{"formula": "S in place of Co at the CoAl(110) / 3C-SiC(111) (Si-terminated) coincidence interface", "case": "most stable site, one solute atom per 0.90 nm², matched at 8:11 surface cells, rotated by 12.4°, SiC strained by 3.1% and -3.3%", "xc": "DFT-r2SCAN", "remark": "an idealized interface, with no sites tried inside the SiC; the host has moments that may be an artifact; the interface was relaxed in a higher electronic state", "S solute Voronoi volume [Å^3]": 14.3}